First-principles data

Crystal & Space group & Case & Functional & Remark & Result \\
\hline
PtPdNi2 & R3m & - & EAM (force field) & - & bulk modulus 187 GPa \\
RuCo₂ & P3̄m1, #164 & - & PET-OMat-S (machine-learned potential) & not the ground state & formation energy from the elements 0.17 eV atom⁻¹ \\
SnGeSiO₆ & P2, #3 & - & PBE & - & formation energy from the elements -1.81 eV atom⁻¹ \\
InGa2N3 & I-4m2 & +2% uniaxial strain along [001] & PBE & - & hole eff. mass (directional harmonic avg.) 0.152 mₑ; energy difference ΔE with respect to the unstrained lattice 2.069 meV atom⁻¹; tension-positive uniaxial stress 2.701 GPa \\